Q: What does r2SCAN+rVV10 give for monolayer H-terminated Ge(111) (one H per top Ge atom) after adsorbing 2.4 HCl molecules per nm² (1.25 nm² surface cell) (remark: a rebuilt layer, which a real surface needn't reach; from a provisional projection)?
A: The avg. ICOHP(Ge–Ge) of intact backbonds before modification (lifted surface Ge bound to 2 added H) is -5.28 eV and the bond-averaged ICOHP of the back bonds to Ge left intact by the modification (modified surface, outwardly displaced surface Ge bound to 2 added H) is -5.34 eV.